DFT results

Q: What does r2SCAN give for WPt3 in Pmmn?
A: The computed band-gap energy is 0.00 eV.

Task: estimate the HISS result for the (11-20) facet of Al2 Hf1 Pd4 Ti1 in No. 187 (8.4 Å thick).
Answer: computed band-gap energy 0.00 eV

Task: estimate the HSE06 result for a (10-10) film of TiNbNi2Zn2 (about 15 Å thick, with Co for the outermost Ni).
Answer: computed band-gap energy 0.00 eV

Q: What does TASK give for the (001) facet of As1 Cr2 in No. 129 (6.2 Å thick)?
A: The computed band-gap energy is 0.00 eV.

Task: estimate the HSE03 result for the (11-20) facet of F6 Pd1 Rb1 in No. 166 (3.9 Å thick).
Answer: computed band-gap energy 0.00 eV

Q: What does r2SCAN give for the (100) facet of Ru5 Ta2 V1 in No. 55 (13.3 Å thick)?
A: The computed band-gap energy is 0.00 eV.

Q: What does GAM give for the (101) facet of Ru2 Ta3 W1 in No. 123 (6.0 Å thick)?
A: The computed band-gap energy is 0.00 eV.

Task: estimate the r2SCAN result for a (001)-oriented slab of Mo1 Ni2 (thickness ~11 Å, Pt replacing the outermost Ni atoms).
Answer: computed band-gap energy 0.00 eV

Q: What does HSE06 give for the (10-10) surface of Y3ZnGa2 in P-3m1 (8.6 Å film)?
A: The computed band-gap energy is 0.00 eV.

Q: What does r2SCAN+D3(BJ) give for the (110) facet of Pt5 Ti1 V4 in No. 123 (3.8 Å thick)?
A: The computed band-gap energy is 0.00 eV.

Q: What does SCAN+rVV10 give for Mo1 Ta3 W2 in No. 123?
A: The computed band-gap energy is 0.00 eV.

Q: What does WC give for Mn2FeAl in Fm-3m (remark: not the ground state)?
A: The computed band-gap energy is 0.00 eV.

Q: What does HISS give for the (100) facet of Ba1 Cu1 P1 S4 in No. 82 (10.1 Å thick)?
A: The computed band-gap energy is 3.85 eV.

Task: estimate the HISS result for Ga1 Si2 Y2 in No. 71.
Answer: computed band-gap energy 0.00 eV

Q: What does r2SCAN give for Au2 In1 Y1 in No. 194?
A: The computed band-gap energy is 0.00 eV.

Task: estimate the PBEsol result for the (100) facet of Ge1 Sc2 Te4 in No. 119 (11.6 Å thick).
Answer: computed band-gap energy 0.47 eV